Ni2Al3 intermetallic (P-3m1), Br trapped at a vacancy of Al, the lowest of the inequivalent Al sites, Br next to 5 Ni and 3 Al by r2SCAN (remark: not checked against measurements; the lowest interstitial has a host atom off its site, which may take a high barrier to reach; includes the vacancy's move to another kind of site) -> vacancy trapping energy of interstitial bromine neglecting zero-point energy (positive when trapping is favorable) 3.35 eV, ZPE-corrected binding energy of interstitial bromine to the vacancy (positive for attraction) 3.35 eV